{"compound": "LaRu3Si2", "space_group": "P6/mmm", "system": "Ga substituting for Si, 8.33% Ga", "method": "PBE", "DOS near EF (about ±0.4 eV) [states/eV per atom]": 0.813}